| Formula | Symmetry | Theory | Result |
|---|---|---|---|
| Zr₃Ir₄ | R-3, no. 148 | r2SCAN | volume 17 Å3/atom |
| Ti3Pt4As4 | I-42m | r2SCAN | volume 19 Å3/atom |
| MnFeRh₁₄ | P4/mmm, no. 123 | r2SCAN | mean Bader effective charge QB of Mn 0.90 e; mean Bader effective charge QB of Fe 0.77 e; mean Bader effective charge QB of Rh -0.12 e |
| RbTl(HF2)2 | I422 | r2SCAN | distance to the convex hull 1 meV/atom; E_coh 3.50 eV/atom; crystal density 4.99 g/cm³; SOC-corrected formation energy -2.094 eV/atom |
| Na₂SbF₅ | P2₁2₁2₁, no. 19 | r2SCAN + SOC | spin splitting ΔEVB 4 meV; CB spin splitting 0.00 meV |
| RbKNpO₄ | I4mm, no. 107 | r2SCAN+U | number of 5f electrons per neptunium atom in filled states 3.6; occupied Np 5f band centre relative to the VBM -1.36 eV; number of 2p electrons per oxygen atom in filled states 4.7; occupied O 2p band centre relative to the VBM -2.03 eV |
| C₁₅H₁₀ClFO₃S | P-1, no. 2 | r2SCAN+rVV10 | effective mass of holes in the a direction 1.9 mₑ; hole effective mass mh* at 16° from the b* axis 38 mₑ |
| RbAg2Br3 | Cmcm | HSE06 | calculated bandgap energy 3.2 eV |
| MnCoIrAl | F-43m, no. 216 | r2SCAN | distance between the nearest cobalt and aluminum atoms 2.57 Å; distance between the nearest manganese and cobalt atoms 2.57 Å; distance between the nearest manganese and iridium atoms 2.57 Å |
| Ca₈Sn₂Ge | C2/m, no. 12 | r2SCAN | distance between the nearest calcium and germanium atoms 3.09 Å; distance between the nearest calcium and tin atoms 3.24 Å |
| Hf₂Ga₂Al | C2/m, no. 12 | r2SCAN | imaginary dielectric function ε2 (interband only) at 0.5 eV 50; imaginary dielectric function ε2 (interband only) at 0.75 eV 36; imaginary dielectric function ε2 (interband only) at 1 eV 25; imaginary dielectric function ε2 (interband only) at 1.25 eV 24; imaginary dielectric function ε2 (interband only) at 1.5 eV 23; imaginary dielectric function ε2 (interband only) at 2 eV 22 |
| CaMgGe₂O₆ | C2/c, no. 15 | r2SCAN | calculated bandgap energy 3.4 eV |
| Sc4HfCu5 | P4/mmm | r2SCAN | formation energy from the elements -0.2 eV/atom |
| C₁₆H₃₀NiO₆ | P-1, no. 2 | r2SCAN+rVV10 | E(VB) − E(VB−1) in the spin channel of the valence-band maximum 0.48 eV; energy separation between the spin-up and spin-down valence-band maxima 0.16 eV |
| La₂Ir₃Si₅ | Ibam, no. 72 | r2SCAN | formation energy from the elements -1.0 eV/atom |
| Nb₄WMo₅ | P4/mmm, no. 123 | r2SCAN | spectral reflectance R(λ) at 450 nm 57 %; spectral reflectance R(λ) at 550 nm 55 %; spectral reflectance R(λ) at 633 nm 58 %; spectral reflectance R(λ) at 650 nm 60 % |
| Lu₂W₃O₁₂ | Pbcn, no. 60 | r2SCAN | formation energy from the elements -2.8 eV/atom |
| Sr4In3Ga | Pmm2 | r2SCAN | number of 4p electrons per gallium atom in filled states 2.8; mean energy of the filled gallium 4p states measured from the Fermi level -1.27 eV |
| Hf₄AlC₂S | P-6m2, no. 187 | r2SCAN | zz component of the Al electric-field-gradient tensor in its principal axis system -5.22 ×10²¹ V/m²; Al-site field-gradient asymmetry parameter 0.00; abs(CQ) for Al 18.5 MHz; Al NQR frequency ν_NQR (highest line) 5.55 MHz; zz component of the C electric-field-gradient tensor in its principal axis system 0.35 ×10²¹ V/m²; C-site field-gradient asymmetry parameter 0.00 |
| C₁₀H₁₂ClNO₃ | P2₁, no. 4 | r2SCAN+rVV10 | band-gap shift per unit pressure -65.5 meV/GPa; calculated dE_g/d ln V 0.91 eV; calculated volume deformation potential of the minimum direct band gap 0.89 eV; B 14.0 GPa |
| ScNiZn₃ | Pm-3m, no. 221 | r2SCAN | imaginary dielectric function ε2 (interband only) at 3 eV 10; imaginary dielectric function ε2 (interband only) at 5 eV 7.7 |
| K₃IF₈ | I4/mmm, no. 139 | r2SCAN | distance to the convex hull 20 meV/atom; E_coh 3.24 eV/atom; crystal density 3.30 g/cm³; SOC-corrected formation energy -2.333 eV/atom |
| Rb₃RhF₆ | C2/m, no. 12 | r2SCAN + SOC | SO split-off energy 0.24 eV; spin splitting ΔEVB 0.00 meV; spin-splitting parameter α of the valence band 0.00 eV Å; CB spin splitting 0.00 meV; k-linear conduction-band spin-splitting coefficient 0.00 eV Å |
| Ca2Cu7Ga3 | P2/m | r2SCAN | imaginary dielectric function ε2 (interband only) at 3 eV 7.2; imaginary dielectric function ε2 (interband only) at 5 eV 6.4 |
| CuAu₆Zn₈ | R-3, no. 148 | r2SCAN | spectral reflectance R(λ) at 450 nm 60 %; spectral reflectance R(λ) at 550 nm 68 %; spectral reflectance R(λ) at 633 nm 66 %; spectral reflectance R(λ) at 650 nm 67 % |
| LaCo2Ru | R-3m | r2SCAN | abs. cross section per particle volume (small sphere in water, 400–700 nm) 10 μm²/μm³; abs. cross section per particle volume (small sphere in water, 700–1350 nm) 3.5 μm²/μm³ |
| CsTmZnSe3 | Cmcm | r2SCAN+rVV10 | CBM effective mass 0.56 mₑ |
| Cs₂KCmCl₆ | Fm-3m, no. 225 | HSE06 | calculated smallest valence-to-conduction band separation at the same k-point 6.11 eV; calculated Eg^SOC 5.58 eV |
| Ag2Bi | Fd-3m | r2SCAN | NN Ag–Ag separation 2.84 Å; distance between the nearest silver and bismuth atoms 3.33 Å |
| KZn(HPO₄)(H₂PO₄)·H₂O | P-1, no. 2 | r2SCAN | bulk modulus 29 GPa |
| AgAl₂O₂(AsO₄) | C2/c, no. 15 | r2SCAN | distance to the convex hull 70 meV/atom; E_coh 5.10 eV/atom; crystal density 4.39 g/cm³ |
| Ga₃Bi₂ | R-3c, no. 167 | r2SCAN+rVV10 | Fermi-level DOS including spin-orbit effects 0.29 per eV per atom |